Computed values

DD-PBE0 on HSE06 geometries predicts that Si on Ga's site next to a vacancy of Ga in zinc-blende GaAs (F-43m) (charge -1, spin 1/2, about C1 symmetry, nucleus: As with 4 Ga at 2.45 to 2.48 Å, 4.08 Å from the atom with the most spin) (remark: the sign means little, as η is near 1) has a ⁷⁵As nuclear quadrupole coupling constant of 7.13 MHz.